DFT results

Task: estimate the DFT (LDA) result for Ga substituting for Al in alpha-AlF3 [R-3c] (1 in 8) (remark: doubtful: it includes the strain energy of another functional's geometry).
Answer: substitution energy 4.03 eV

Task: estimate the PET-OMat-S (machine-learned potential) result for an I_Se center in YSe [I4/mmm, #139] (doped at 1 in 16, biaxially strained by -2.4% in the (001) plane).
Answer: substitution energy 2.98 eV

Q: What does DFT-PBEsol give for a Sb_Ru center in KLaRu2O6 [Amm2, #38] (1 out of 6)?
A: The substitution energy is -1.25 eV.

Q: What does DFT-PBEsol give for a K_Tl center in TlPF6 [R-3m, #166] (1 out of 4)?
A: The substitution energy is -2.45 eV.

Task: estimate the MACE-MPA-0+D3(BJ) (machine-learned potential) result for a Sb_Se center (site 4 of 7) in In7GaTeSe7 [P3m1, #156] (1 out of 28).
Answer: substitution energy 1.56 eV

Q: What does DFT (LDA) give for a Na_K center (8-fold site) in K3TaO8 [I-42m, #121] (1 out of 6) (remark: doubtful: it includes the strain energy of another functional's geometry)?
A: The substitution energy is 0.66 eV.

Task: estimate the PET-OMat-S (machine-learned potential) result for a Se_Sb center in Ga3As2Sb [P3m1, #156] (1 out of 4).
Answer: substitution energy -0.66 eV

Q: What does AM05 give for an Al_Si center (site 6 of 7) in Ge3Si7 [Cm, #8] (1 out of 21) (remark: doubtful: it includes the strain energy of another functional's geometry)?
A: The substitution energy is 0.91 eV.

Task: estimate the DFT (LDA) result for As substituting for Si in Ta2Si [Ibam] (under -1% of biaxial strain in the (100) plane, 1 in 8).
Answer: substitution energy 0.87 eV

Task: estimate the DFT-PBEsol result for a N_O center in alpha-Al2O3 (1 out of 24).
Answer: substitution energy 5.56 eV

Q: What does r2SCAN+rVV10 give for a P_C center in CaC2-II [C2/c, #15] (1 out of 16) (remark: doubtful: it includes the strain energy of another functional's geometry)?
A: The substitution energy is 1.16 eV.

Q: What does DFT (r2SCAN) give for a Pb_Co center in NiCo2S4 [I41/amd, #141] (1 out of 8)?
A: The substitution energy is 2.48 eV.

Q: What does vdW-DF-cx give for a Mo_Ti center in TiTaSi4 [F222, #22] (1 out of 6) (remark: doubtful: it includes the strain energy of another functional's geometry)?
A: The substitution energy is 0.80 eV.

Task: estimate the DFT (LDA) result for an As_S center in VSSe [P63mc, #186] (1 out of 8) (remark: doubtful: it includes the strain energy of another functional's geometry).
Answer: substitution energy 1.68 eV

Q: What does optB88-vdW give for an As_Se center (site 2 of 4) in NbW3Se8 [P-6m2, #187] (1 out of 24) (remark: doubtful: it includes the strain energy of another functional's geometry)?
A: The substitution energy is 1.48 eV.

Task: estimate the DFT (LDA) result for a Zn_Li center in LiZrSiP [P4/nmm, #129] (1 out of 8).
Answer: substitution energy 0.84 eV